DFT results

Within HSE06, Hf$_2$GeN(11-20) (#194) (4.8 Å thick film) is found to have a calculated E$_{gap}$ of 0.0 eV. Within MACE-MPA-0 (machine-learned potential), $\mathrm{Sb_{Ni}}$ in In$_3$Ni$_2$ (#164) (1 out of 12) is found to have a substitution energy of 2.2 eV. A sheet of PbI2 (P3m1) (3 layers) was studied in MGGAC, where its electron affinity (EA) equals 3.5 eV. Cu3Au-type Ir$_3$V(311) (6.9 Å thick film) was studied in r²SCAN, where its work function Φ equals 4.8 eV.